Simulation summary

SiO2 on GaN(1-100), Ga atom (bonded to 1 O at 1.87 Å and 3 N at 1.92 to 2.07 Å; 2.8 Å from the defect's centre; 1.6 Å into the GaN from the interface) at an N vacancy with added 2 H (charge 0; spin moment 1 μB; 0.3 Å into the amorphous SiO2 from the interface) in a stack
functional: PBEsol ΔSCF on HSE06 geometries
remark: atoms' shifts narrowly missed their lab check; one small model of the interface; atoms move off their sites; a lower structure may be missing
Ga 2p initial-state shift referenced to the same atom without the defect: -0.25 eV
final-state contribution to the Ga 2p core-level shift relative to the same atom without the defect: 0.08 eV